First-principles data

PET-OMat-S (machine-learned potential) gives CrLiNaO4 [Cmcm] (under +6.75% shear between [001] and [100]) a strain energy E_s of 4.587 meV per atom and a stress in shear of 1.652 GPa.